- rhombohedral AsCdInS in R3m: r²SCANh net magnetization 0.00 μ_B/atom
- cubic LiSn₃ in Pm3̄m: r²SCAN+rVV10 net magnetization 0.00 μ_B/atom
- tetragonal BBe₁₅Cu₈Ga₈Te₃₂ in P4̄: HSEsol net magnetization 0.00 μ_B/atom
- GeAs4Se7 in P-3m1: r²SCAN+rVV10 net magnetization 0.00 μ_B/atom
- orthorhombic GeSe₂Sr in Pmc2₁: HSE06+D3 net magnetization 0.00 μ_B/atom
- monoclinic Ga₂NiSe₄ in C2: DFT-r2SCAN net magnetization 0.00 μ_B/atom
- cubic Al₂NTa₃ in P4₁32: DFT-r2SCAN net magnetization 0.00 μ_B/atom
- orthorhombic As₂FeTi₃ in Pmc2₁: DFT-r2SCAN net magnetization 0.00 μ_B/atom
- SrWO3 in Pm-3m: DFT-r2SCAN net magnetization 0.00 μ_B/atom
- monoclinic Cu₂Se₃SiTeZn in Cm: DFT-HSE06 net magnetization 0.00 μ_B/atom
- monoclinic NiPt₃Si₄ in P2₁/m: DFT-r2SCAN net magnetization 0.00 μ_B/atom
- monoclinic Bi₂₄Ga₇O₄₈Tl in Cm: r²SCANh net magnetization 0.00 μ_B/atom
- trigonal Ga₂STe in P3m1: rev-vdW-DF2 net magnetization 0.00 μ_B/atom
- orthorhombic HfS₄Sr₂ in Pbam: DFT-HSE06 net magnetization 0.00 μ_B/atom
- monoclinic Cs₂Sb₃Te₆ in C2/m: r²SCAN+rVV10 net magnetization 0.00 μ_B/atom
- In3GaO6 in R-3: r²SCAN+rVV10 net magnetization 0.00 μ_B/atom
- triclinic Ba₇O₃₂W₈Zn in P1: DFT-r2SCAN net magnetization 0.00 μ_B/atom
- tetragonal GaLiS₄Zn₂ in I4̄2m: DFT-HSE06 net magnetization 0.00 μ_B/atom
- Zr2Pt in I4/mcm: DFT-r2SCAN net magnetization 0.00 μ_B/atom
- TaV in Cmmm: DFT-r2SCAN net magnetization 0.00 μ_B/atom
- orthorhombic O₄PdPr₂ in Cmce: r²SCANh (remark: 4f moments left out) net magnetization 0.00 μ_B/atom
- Ca3CuFe12Ti16O48 in P1: r²SCAN+U (remark: the magnetic order is undecided) net magnetization 0.09 μ_B/atom
- triclinic Co₈F₄InO₁₆P₃ in P1: r²SCAN+U net magnetization 0.00 μ_B/atom
- tetragonal AlGa₃Mn₃Ni₉ in P4/mmm: DFT-r2SCAN net magnetization 0.95 μ_B/atom